Calculations on tetragonal Cu2MgSiTe4 in I-42m with DFT-HSE06 yield a calculated smallest direct gap of 1.612 eV.